DFT results

[r2SCAN] Zn3S2Se [R3, no. 146]: formation energy from the elements = -0.9 eV/atom
[PET-MAD-S 1.6 (machine-learned potential)] Li2RuAl [F-43m, no. 216]: formation energy from the elements = -0.2 eV/atom
[AM05] LaAgAl3 [I4mm, no. 107]: formation energy from the elements = -0.4 eV/atom
[PW91] ordered Ga0.5Al0.5P [P-4m2, no. 115]: formation energy from the elements = -0.6 eV/atom
[PET-OMat-S (machine-learned potential)] ordered Sc0.5Al0.25In0.25N [Cm, no. 8]: formation energy from the elements = -1.1 eV/atom
[r2SCAN] α-quartz GeO2 [P3221, no. 154]: formation energy from the elements = -1.8 eV/atom; vs experimental value: formation enthalpy -551 kJ/mol (hexagonal, 298 K)
[PBE] V2N [I41/amd, no. 141] (remark: doubtful: it includes the strain energy of another functional's geometry): formation energy from the elements = -0.8 eV/atom; vs experimental value: V2N (P-31m): formation enthalpy -264.5 kJ/mol (298 K)
[r2SCAN+rVV10] Si6C5Ge [P3m1, no. 156] (remark: doubtful: it includes the strain energy of another functional's geometry): formation energy from the elements = -0.1 eV/atom
[LDA] Bi4SbO4I [C2/m]: formation energy from the elements = -0.9 eV/atom
[PBE+SOC] cubic perovskite CsCdF3: formation energy from the elements = -2.7 eV/atom
[optB88-vdW] SrSiN2 [P-6m2, no. 187] (remark: doubtful: it includes the strain energy of another functional's geometry): formation energy from the elements = 0.8 eV/atom
[r2SCAN+rVV10] Ag5NiSn2 [Pmm2, no. 25] (remark: doubtful: it includes the strain energy of another functional's geometry): formation energy from the elements = 0.1 eV/atom
[PET-OMAD-S (machine-learned potential)] SiZrCN [P4/mmm, no. 123]: formation energy from the elements = -0.5 eV/atom
[SevenNet-l3i5 (machine-learned potential)] SiO2 [I41/amd]: formation energy from the elements = -2.5 eV/atom; vs experimental value: SiO2 (α quartz, P3121): formation enthalpy -911 kJ/mol, or -3.15 eV/atom (298.15 K)
[r2SCAN] AgBaF3 [Pm-3m, no. 221]: formation energy from the elements = -2.6 eV/atom
[PET-OMat-S (machine-learned potential)] GeSc2Te4 [R3m, no. 160] (remark: doubtful: it includes the strain energy of another functional's geometry): formation energy from the elements = -0.9 eV/atom
[LDA] ordered Mg0.25Cd0.375Zn0.375O [P3m1, no. 156] (remark: doubtful: it includes the strain energy of another functional's geometry): formation energy from the elements = -1.7 eV/atom
[PBE] ordered Sn0.75Ge0.25S0.125Se0.625Te0.25 [Pm, no. 6] (remark: doubtful: it includes the strain energy of another functional's geometry): formation energy from the elements = -0.3 eV/atom
[PBEsol] Zr2InTe3 [P-3m1, no. 164] (remark: doubtful: it includes the strain energy of another functional's geometry): formation energy from the elements = -0.6 eV/atom
[PBEsol] Hf3SiNb2N6 [P-3m1, no. 164]: formation energy from the elements = -1.3 eV/atom
[PBEsol] NbZr2O6 [I4/mmm]: formation energy from the elements = -3.1 eV/atom
[LAK] In3BP2As2 [Pmm2, no. 25]: formation energy from the elements = -0.2 eV/atom
[PBE] Pt3Cd3Pb2 [Pmm2, no. 25]: formation energy from the elements = -0.1 eV/atom
[rev-vdW-DF2] Sn7CuO8 [Cm]: formation energy from the elements = -1.2 eV/atom
[vdW-DF-cx] TaHfSi2 [P21/m, no. 11] (remark: doubtful: it includes the strain energy of another functional's geometry): formation energy from the elements = -0.6 eV/atom
[PBE] Ba3SrZr2O8 [Amm2] (remark: doubtful: it includes the strain energy of another functional's geometry): formation energy from the elements = -3.1 eV/atom
[r2SCAN] NbVC2 [R-3m, no. 166] (remark: doubtful: it includes the strain energy of another functional's geometry): formation energy from the elements = -0.6 eV/atom
[LDA] ordered Cd0.375Zn0.625S [P3m1, no. 156] (remark: doubtful: it includes the strain energy of another functional's geometry): formation energy from the elements = -0.8 eV/atom
[PBEsol] Li2AuSn [F-43m, no. 216]: formation energy from the elements = -0.6 eV/atom
[PET-MAD-S 1.6+D3(BJ) (machine-learned potential)] ordered MgS0.25Se0.25Te0.5 [Amm2, no. 38]: formation energy from the elements = -1.3 eV/atom
[PBEsol] In2Ga2PSb3 [P3m1]: formation energy from the elements = -0.1 eV/atom
[PBE] NdFe4As12 [Im-3, no. 204]: formation energy from the elements = -0.4 eV/atom